formula, symmetry, case, theory, remark, ΔE_sub [eV]
LaLiC2N4, P21/m, "Na-for-Li substitution, 1-in-4 replacement", OFR2, doubtful: it includes the strain energy of another functional's geometry, 0.7
CoRu5MoW, Amm2, "Pd-for-Co substitution, 1-in-4 replacement", PET-OMat-S (machine-learned potential), -, -0.1
Zn4Pd4La3, C2/m, "Ge-for-Zn substitution, 1-in-12 replacement", r2SCAN+D3(BJ)-ATM, -, -0.5
Rb5Hg19, I4/m, "Au substituting for Hg (4-fold site), 1 in 19", PBEsol, -, 0.2
Ba6PtNi, P-31c, "Pd substituting for Pt, 1 in 4", PET-OMat-S (machine-learned potential), -, 0.6
Pd4TiHf2As4, P1, "Sc-for-Hf substitution (15-fold site), 1-in-6 replacement", revTPSS, doubtful: it includes the strain energy of another functional's geometry, -0.4
diiron silicide, P-3m1, "vanadium-for-Fe substitution (next to 2 Fe and 6 Si), 1-in-24 replacement", PBEsol, -, 0.5
TaNb2N3, P-3m1, "O substituting for N (site 4 of 4), 1 in 24", r2SCAN, -, -0.9
A15 Mo3Al, Pm-3n, "Bi substituting for Al, 1 in 8", r2SCAN, -, 2.9
TiZr2HfSe8, P3m1, "Cl-for-Se substitution (site 7 of 8), 1-in-32 replacement", rVV10, -, -0.7
CrFr2Se2, Ibam, "Cu-for-Cr substitution, 1-in-6 replacement", PBEsol, -, -0.6
Y5BSe4, I4/m, "Sc-for-Y substitution (next to 2 B and 4 Se), 1-in-15 replacement", PBEsol, -, 0.5
calcium monoaluminate, P21/m, "Pb-for-Al substitution (site 1 of 2), 1-in-8 replacement", HSE06, -, 8.5
In3N2P, P1, "Ge-for-N substitution (site 3 of 4), 1-in-8 replacement", optB86b-vdW, doubtful: it includes the strain energy of another functional's geometry, 0.8
Heusler FeCo2Ge, Fm-3m, "Re substituting for Fe, 1 in 8", rMS-RPBEl, doubtful: it includes the strain energy of another functional's geometry, 1.8
CsCl-type RhIn, Pm-3m, "Cd substituting for In, 1 in 16", r2SCAN+SOC, -, 0.2